Calculated properties

Q: What does LAK on r2SCAN geometries give for a Ga atom (neighbours O at 1.86, 1.87, 1.88 and 1.92 Å; nearest metal Ga at 2.87 Å; 2.36 Å from the defect) at an O vacancy holding two H (charge +1; as one H on metal and a hydroxyl; the missing O was bonded to 3 Ga; nearest metals Ga at 2.0 Å, Ga at 2.2 Å, Ga at 2.6 Å, Ga at 2.7 Å and Ga at 2.9 Å) in Ga2O3 (amorphous) (remark: not checked against measurements; a learned potential made the glass; the isotropic part lacks core polarization; this form is never the stable one in HSE06)?
A: The isotropic hyperfine coupling a_iso of gallium-69 is 180 MHz, the ⁶⁹Ga hyperfine tensor principal component with the smallest absolute value is 168 MHz, the principal value of A(⁶⁹Ga) with the second-largest magnitude is 172 MHz and the largest-magnitude ⁶⁹Ga A-tensor principal component is 201 MHz.